Calculated properties

orthorhombic YMoN$_2$ [Pnma, no. 62], (104) facet by DFT (r2SCAN) => specific surface energy 1.97 J m⁻²
hexagonal CaNiZn [P-62m, no. 189], (21-30) facet, spin-paired calculation by DFT (r2SCAN) => specific surface energy 0.99 J m⁻²
cubic Sc$_{12}$Ni$_6$Si [Im-3, no. 204], (321) facet by DFT (r2SCAN) => specific surface energy 1.43 J m⁻²
monoclinic NbW$_2$Mo$_8$ [C2/m, no. 12], (310) facet by DFT (r2SCAN) => specific surface energy 3.32 J m⁻²